{"formula": "wurtzite aluminum nitride", "case": "nitrogen-site antimony, charge +1, spin 1/2, about C3v symmetry, nucleus: Al with 4 N at 1.85 to 1.95 Å and 1 Al at 2.61 Å, 4.73 Å from the atom with the most spin, mean of 3 alike", "xc": "PBEsol on HSE06 geometries", "remark": "the isotropic part lacks core polarization", "²⁷Al isotropic hyperfine coupling constant [MHz]": 9.74, "²⁷Al dipolar hyperfine coupling b (A_∥ = a_iso + 2b) [MHz]": 1.77}
{"formula": "alpha-alumina", "sg": "R3̄c, rhombohedral", "case": "pair made of oxygen-site nitrogen and aluminum-site zirconium, charge -1, spin 1/2, about C1 symmetry, nucleus: Al with 6 O at 1.81 to 1.99 Å, 3.58 Å from the atom with the most spin", "xc": "r²SCAN on HSE06 geometries", "remark": "the isotropic part lacks core polarization", "²⁷Al isotropic hyperfine coupling constant [MHz]": 16.9, "²⁷Al dipolar hyperfine coupling b (A_∥ = a_iso + 2b) [MHz]": 0.78}